First-principles data

Crystal; Space group; Case; Method; Result
bismuth tungstate; #12; (20-1) slab, outermost layer 2 O, subsurface O; r2SCAN; surface energy γ 0.54 J m-2
beta-Gd2B4O9; -; (010) slab, outermost layer O, subsurface Gd, from the bulk band edges; r2SCAN; ionization energy 6.23 eV